We ran GGA-PBEsol on Cd1 Hg4 Te5 (Imm2, #44) (remark: doubtful) and found that its direction-averaged lattice contribution to the thermal conductivity at 300 K is 1.380 W m⁻¹ K⁻¹ and its average κL at 300 K (isotopically pure) is 1.383 W m⁻¹ K⁻¹.
When Al1 Mg2 Na1 Te4 (I-42m, #121) is calculated with GGA-PBEsol, the bulk modulus is 31 GPa.
We ran PET-MAD-S 1.6 (machine-learned potential) on H6 Na1 Os1 Y1 (F-43m, #216) and found that its ΔHf is -0.6 eV per atom.
When Ga1 In5 S3 Se3 (P3m1, #156) (+1.5% biaxial strain in the (0001) plane) is calculated with rVV10, the atomic volume is 29 A^3/atom.
When Al2 Ba1 Hg2 Mg1 (P-3m1, #164) is calculated with HSE06 hybrid DFT, the atomic volume is 25 A^3/atom.
When TaNb2CN2 (Cm) is calculated with r2SCAN meta-GGA, the electronic DOS in a window of about ±0.2 eV centered on the Fermi energy is 0.454 states/eV per atom, the orientationally averaged unscreened plasma frequency is 3.824 eV and the ρ × λ (directional average) is 13.26 10⁻¹⁶ Ω m².
We ran r2SCAN+D3(BJ) on Hf3SeS4Te (P1) and found that its atomic volume is 25 A^3/atom.
When Au5 Pd1 (R32, #155) is calculated with GGA-PBEsol (remark: without LO-TO splitting), the highest-frequency Γ mode without LO–TO splitting is 160 1/cm.
When Cd1 K2 S4 Sn1 (I-4, #82) is calculated with optB88-vdW, the softest optical mode frequency at q = 0 (negative if unstable) is 39.89 1/cm.
We ran r2SCAN meta-GGA on potassium orthovanadate (K3VO4) (I-42m, #121) (+1% biaxial strain in the (001) plane) (remark: without LO-TO splitting) and found that its highest-frequency Γ mode without LO–TO splitting is 828 1/cm.
We ran PET-OMat-S (machine-learned potential) on Al1 Mg1 Pt1 Ru1 (F-43m, #216) and found that its Voigt–Reuss–Hill shear modulus is 91.30 GPa, its Hill-averaged Young's modulus is 230.4 GPa, its elastic stiffness constant C11 is 274.8 GPa, its elastic stiffness constant C12 is 104.3 GPa, its elastic stiffness constant C44 is 95.57 GPa and its isotropic Poisson ratio (VRH) is 0.262.
We ran mBEEF on C1 Sc1 Se1 Y1 (P63mc, #186) and found that its ΔHf is -1.3 eV per atom.
We ran GFN1-xTB (tight binding) on SiGe (Cm) (at 3 GPa) and found that its atomic volume is 22 A^3/atom.
When ZrS (P4/nmm) (+0.8% biaxial strain in the (110) plane) is calculated with rev-vdW-DF2, the electronic DOS in a window of about ±0.2 eV centered on the Fermi energy is 0.695 states/eV per atom, the strain-induced change in total energy is 2.358 meV atom⁻¹ and the avg. in-plane stress (+ = tension) is 2.480 GPa.
We ran r2SCAN+D3(BJ) on F1 Li2 O2 Rh1 (P-3m1, #164) and found that its static relative permittivity is 15.
When wolframite-type scandium tantalate (+0.75% biaxial strain in the (010) plane) is calculated with r2SCAN meta-GGA (remark: without LO-TO splitting), the highest-frequency Γ mode without LO–TO splitting is 823 1/cm.
We ran HSE06 hybrid DFT on As3 B1 In3 Sb1 (Pmm2, #25) and found that its electronic DOS in a window of about ±0.2 eV centered on the Fermi energy is 0.018 states/eV per atom, its Voigt–Reuss–Hill shear modulus is 28.47 GPa, its Hill-averaged Young's modulus is 73.82 GPa, its isotropic Poisson ratio (VRH) is 0.296, its Vickers hardness (empirical model) is 4.299 GPa and its aggregate compressional wave velocity VP is 4.148 km s⁻¹.
When NaIrSe2 (R-3m) is calculated with HSE06 hybrid DFT, the atomic volume is 21 A^3/atom.
We ran HSEsol on Al1 La3 Mg2 Y3 Zn3 (Imm2, #44) and found that its calculated energy gap is 0.0 eV.
We ran DD-RSH-CAM on Li2 N2 Ti1 (P-3m1, #164) (on the lattice of Li2HfN2) and found that its calculated energy gap is 2.2 eV.
We ran GGA-PBEsol on C1 Hf3 N3 Ta1 (P3m1, #156) and found that its elastic stiffness constant C33 is 576.2 GPa, its elastic stiffness constant C44 is 126.3 GPa, its isotropic Poisson ratio (VRH) is 0.253, its aggregate compressional wave velocity VP is 6.001 km s⁻¹, its shear sound speed (polycrystalline) is 3.450 km s⁻¹ and its θD from the mean sound velocity is 507.8 K.
We ran r2SCAN meta-GGA on Al4 Cu1 Ga2 Y1 (P4/mmm, #123) and found that its ΔHf is -0.4 eV per atom.
When Al2 Ga2 N7 Sc3 (R-3m, #166) is calculated with GGA-PBEsol, the hole eff. mass (directional harmonic avg.) is 0.564 m_0, the Voigt–Reuss–Hill shear modulus is 158.7 GPa, the Hill-averaged Young's modulus is 386.1 GPa, the elastic stiffness constant C11 is 458.6 GPa and the elastic stiffness constant C12 is 126.5 GPa.
We ran GGA-PBEsol on barium aluminum tantalate (Ba2AlTaO6) (P4/mmm, #123) and found that its atomic volume is 13 A^3/atom.